First-principles data

crystal & space group & case & theory & remark & energy of substitution [eV] \\
\hline
RhMo3Nb4 & Pmmm & point defect Hf_{Nb} (next to 4 Mo and 4 Rh), substitution level 1/16 & HSE & - & -0.40 \\
SnHfMg4O8 & F-43m & point defect Sb_{Sn}, substitution level 1/4 & r²SCAN & doubtful & 1.82 \\
Al2TaTi4C3 & R3m & point defect S_{C} (site 3 of 3), substitution level 1/12 & PET-MAD-S 1.6 (machine-learned potential) & - & -0.04 \\
orthorhombic ZnGeN2 & Pna21 & point defect Cu_{Zn}, substitution level 1/8 & HSE & doubtful: it includes the strain energy of another functional's geometry & 2.16 \\
AlGaPt2Sr & I-4m2 & point defect Co_{Pt}, substitution level 1/10 & HSE & - & 3.04 \\
Sn5Te6 & C2/m & point defect P_{Te} (site 1 of 2), substitution level 1/18 & MACE-MPA-0 (machine-learned potential) & - & 1.02 \\
2H-NbS2 & - & point defect Y_{Nb}, substitution level 1/8 & mBEEF & doubtful: it includes the strain energy of another functional's geometry & -0.55 \\
Ga7BAs4Sb4 & Amm2 & point defect Se_{As} (site 1 of 3), substitution level 1/8 & r2SCAN+D3(BJ) & doubtful & 0.45 \\
Mo2WZrS8 & P-6m2 & point defect Re_{Mo}, substitution level 1/6 & r²SCAN & doubtful: it includes the strain energy of another functional's geometry & 1.66 \\
cubic AlF3 & - & point defect Ga_{Al}, substitution level 1/16 & GGA-PBEsol & - & 3.93 \\
Al4Ga3P2As5 & I-4m2 & point defect Zn_{Al} (next to 2 As and 2 P), substitution level 1/8 & GGA-PBEsol & - & 1.20 \\
NiFe2B2 & P4/mbm & point defect Pt_{Ni}, substitution level 1/8 & r²SCAN & doubtful: it includes the strain energy of another functional's geometry & 0.67 \\
AsS2 & P21 & point defect Ga_{S} (site 3 of 8), substitution level 1/16 & OFR2 & doubtful: it includes the strain energy of another functional's geometry & 0.65 \\
Pt2TiZrSi2 & Pmc21 & point defect Zn_{Pt} (next to 2 Pt, 4 Si, 4 Ti and 2 Zr), substitution level 1/8 & OFR2 & doubtful: it includes the strain energy of another functional's geometry & 2.02 \\
Pd4TaMg3 & P4/mmm & point defect Nb_{Ta}, substitution level 1/4 & SevenNet-0 (machine-learned potential) & - & -0.10 \\
NbCoAl & I4mm & Ti substituting for Nb, 1 in 9 & r²SCAN & - & -0.30 \\
FeCu3Se4 & P-43m & point defect Ga_{Fe}, substitution level 1/4 & PET-OMat-S (machine-learned potential) & - & -0.12 \\
AlPtO4 & I41md & point defect S_{O} (next to 2 Al and 1 Pt), substitution level 1/16 & SevenNet-0 (machine-learned potential) & - & 2.49 \\
SiO2 & I-42d & point defect Mg_{Si}, substitution level 1/16 & r2SCAN+rVV10 & - & 7.49 \\
ZnHf2Si & P-1 & point defect Pb_{Si}, substitution level 1/8 & HSE & doubtful: it includes the strain energy of another functional's geometry & 2.19 \\
InNa5O4 & Pmmn & point defect S_{O} (site 1 of 2), substitution level 1/16 & DFT-LDA & doubtful: it includes the strain energy of another functional's geometry & 1.73 \\
Sc3Sb2Te & C2/m & point defect As_{Sb}, substitution level 1/10 & GGA-PBEsol & - & -0.80 \\
Ag & Fm-3m & Zr substituting for Ag, 1 in 27 & r²SCAN & doubtful & 0.62 \\
B11 TiAg & P4/nmm & Sn substituting for Ag, 1 in 16 & r2SCAN+SOC & - & -0.15 \\